Simulation summary

| crystal | symmetry | system | theory | remark | result |
|---|---|---|---|---|---|
| R-Nb2O5 | - | - | rev-vdW-DF2 | doubtful | harmonic average of the effective mass of holes over crystal directions 1.944 m0 |
| monoclinic In3Al2PSb4 | C2 | - | SCAN | - | harmonic average of the effective mass of holes over crystal directions 0.101 m0 |
| orthorhombic LiSb3O4Br2 | Amm2 | ε_biax = +2% in the (100) plane | r2SCAN+D4+SOC | - | harmonic average of the effective mass of holes over crystal directions 0.957 m0; energy relative to the unstrained structure 5.624 meV atom⁻¹; average in-plane stress (tensile positive) 2.471 GPa |
| Sn2H2Cl4 | P21/c | - | LAK | - | harmonic average of the effective mass of holes over crystal directions 2.154 m0 |
| triclinic C14H12O8S4 | P-1 | uniaxially strained by +1.2% along [100] | rVV10 | - | harmonic average of the effective mass of holes over crystal directions 2.115 m0; energy relative to the unstrained structure 0.019 meV atom⁻¹; uniaxial stress (tension positive) 0.170 GPa |
| ZrTiSnS6 | R-3 | R-3 order with 100% unlike pairs | r2SCAN+D3(BJ) | - | harmonic average of the effective mass of holes over crystal directions 0.763 m0; E − E(R3 ordering) 0.033 meV atom⁻¹ |
| rhombohedral Cd6S3Se2Te | R3m | - | r²SCAN | - | harmonic average of the effective mass of holes over crystal directions 0.305 m0 |
| triclinic BaNa2GeSSe3 | P1 | - | LDA | - | harmonic average of the effective mass of holes over crystal directions 1.042 m0 |